[DFT (r2SCAN)] orthorhombic Sc3Cu2Ga9 (Immm, No. 71): σ_abs/V for a small spherical nanoparticle in water at λ = 400–700 nm = 11 μm²/μm³, σ_abs/V for a small spherical nanoparticle in water at λ = 700–1350 nm = 4.0 μm²/μm³
[DFT (r2SCAN)] orthorhombic CaMgAuIn (Cmc2_1, No. 36): σ_abs/V for a small spherical nanoparticle in water at λ = 400–700 nm = 16 μm²/μm³, σ_abs/V for a small spherical nanoparticle in water at λ = 700–1350 nm = 6.0 μm²/μm³
[DFT (r2SCAN)] orthorhombic Ag6Au5Ga (Immm, No. 71): σ_abs/V for a small spherical nanoparticle in water at λ = 400–700 nm = 31 μm²/μm³, σ_abs/V for a small spherical nanoparticle in water at λ = 700–1350 nm = 1.5 μm²/μm³
[DFT (r2SCAN)] orthorhombic Cu3SeS2 (Cmcm, No. 63): σ_abs/V for a small spherical nanoparticle in water at λ = 400–700 nm = 13 μm²/μm³, σ_abs/V for a small spherical nanoparticle in water at λ = 700–1350 nm = 22 μm²/μm³
[DFT (r2SCAN)] TiPt2 (Cmcm): σ_abs/V for a small spherical nanoparticle in water at λ = 400–700 nm = 7.1 μm²/μm³, σ_abs/V for a small spherical nanoparticle in water at λ = 700–1350 nm = 4.3 μm²/μm³
[DFT (r2SCAN)] tetragonal Sr2MgIn4Al3 (P-4m2, No. 115): σ_abs/V for a small spherical nanoparticle in water at λ = 400–700 nm = 10 μm²/μm³, σ_abs/V for a small spherical nanoparticle in water at λ = 700–1350 nm = 4.9 μm²/μm³
[DFT (r2SCAN)] monoclinic Mn2N (C2/m, No. 12): σ_abs/V for a small spherical nanoparticle in water at λ = 400–700 nm = 15 μm²/μm³, σ_abs/V for a small spherical nanoparticle in water at λ = 700–1350 nm = 4.6 μm²/μm³
[DFT (r2SCAN)] orthorhombic Ca2Ag4Ga5 (Immm, No. 71): σ_abs/V for a small spherical nanoparticle in water at λ = 400–700 nm = 17 μm²/μm³, σ_abs/V for a small spherical nanoparticle in water at λ = 700–1350 nm = 4.2 μm²/μm³
[DFT (r2SCAN)] hexagonal Mg3Ni2RhIn3 (P-62m, No. 189): σ_abs/V for a small spherical nanoparticle in water at λ = 400–700 nm = 15 μm²/μm³, σ_abs/V for a small spherical nanoparticle in water at λ = 700–1350 nm = 5.2 μm²/μm³
[DFT (r2SCAN)] monoclinic Cu3AgZn2 (C2/m, No. 12): σ_abs/V for a small spherical nanoparticle in water at λ = 400–700 nm = 27 μm²/μm³, σ_abs/V for a small spherical nanoparticle in water at λ = 700–1350 nm = 0.63 μm²/μm³
[DFT (r2SCAN)] monoclinic Ca2Ir2ZnIn3 (Cm, No. 8): σ_abs/V for a small spherical nanoparticle in water at λ = 400–700 nm = 19 μm²/μm³, σ_abs/V for a small spherical nanoparticle in water at λ = 700–1350 nm = 6.3 μm²/μm³
[DFT (r2SCAN)] ThGe (Fm-3m): σ_abs/V for a small spherical nanoparticle in water at λ = 400–700 nm = 14 μm²/μm³, σ_abs/V for a small spherical nanoparticle in water at λ = 700–1350 nm = 6.3 μm²/μm³
[DFT (r2SCAN)] hexagonal BaSrPt8B2 (P6/mmm, No. 191): σ_abs/V for a small spherical nanoparticle in water at λ = 400–700 nm = 16 μm²/μm³, σ_abs/V for a small spherical nanoparticle in water at λ = 700–1350 nm = 4.5 μm²/μm³
[DFT (r2SCAN)] tetragonal La2Cu3AgSn4 (P-4m2, No. 115): σ_abs/V for a small spherical nanoparticle in water at λ = 400–700 nm = 16 μm²/μm³, σ_abs/V for a small spherical nanoparticle in water at λ = 700–1350 nm = 6.8 μm²/μm³
[DFT (r2SCAN)] CaYPt2Ga2 (P-3m1): σ_abs/V for a small spherical nanoparticle in water at λ = 400–700 nm = 28 μm²/μm³, σ_abs/V for a small spherical nanoparticle in water at λ = 700–1350 nm = 6.0 μm²/μm³
[DFT (r2SCAN)] cubic YPdZn4 (F-43m, No. 216): σ_abs/V for a small spherical nanoparticle in water at λ = 400–700 nm = 16 μm²/μm³, σ_abs/V for a small spherical nanoparticle in water at λ = 700–1350 nm = 3.4 μm²/μm³
[DFT (r2SCAN)] ScCu4ZnGa2 (R-3m): σ_abs/V for a small spherical nanoparticle in water at λ = 400–700 nm = 17 μm²/μm³, σ_abs/V for a small spherical nanoparticle in water at λ = 700–1350 nm = 5.2 μm²/μm³
[DFT (r2SCAN)] Y2NiRhGa4 (Amm2): σ_abs/V for a small spherical nanoparticle in water at λ = 400–700 nm = 18 μm²/μm³, σ_abs/V for a small spherical nanoparticle in water at λ = 700–1350 nm = 5.8 μm²/μm³
[DFT (r2SCAN)] orthorhombic SrIn4 (Cmcm, No. 63): σ_abs/V for a small spherical nanoparticle in water at λ = 400–700 nm = 13 μm²/μm³, σ_abs/V for a small spherical nanoparticle in water at λ = 700–1350 nm = 2.6 μm²/μm³
[DFT (r2SCAN)] hexagonal LaRhIn (P-62m, No. 189): σ_abs/V for a small spherical nanoparticle in water at λ = 400–700 nm = 16 μm²/μm³, σ_abs/V for a small spherical nanoparticle in water at λ = 700–1350 nm = 6.9 μm²/μm³
[DFT (r2SCAN)] hexagonal CaAg2Al3 (P6/mmm, No. 191): σ_abs/V for a small spherical nanoparticle in water at λ = 400–700 nm = 15 μm²/μm³, σ_abs/V for a small spherical nanoparticle in water at λ = 700–1350 nm = 4.9 μm²/μm³
[DFT (r2SCAN)] YSc2S4 (Cmcm): σ_abs/V for a small spherical nanoparticle in water at λ = 400–700 nm = 2.6 μm²/μm³, σ_abs/V for a small spherical nanoparticle in water at λ = 700–1350 nm = 14 μm²/μm³
[DFT (r2SCAN)] tetragonal MgSn4 (I4/mmm, No. 139): σ_abs/V for a small spherical nanoparticle in water at λ = 400–700 nm = 11 μm²/μm³, σ_abs/V for a small spherical nanoparticle in water at λ = 700–1350 nm = 3.0 μm²/μm³
[DFT (r2SCAN)] cubic Sr6Ag16N (Im-3m, No. 229): σ_abs/V for a small spherical nanoparticle in water at λ = 400–700 nm = 37 μm²/μm³, σ_abs/V for a small spherical nanoparticle in water at λ = 700–1350 nm = 5.1 μm²/μm³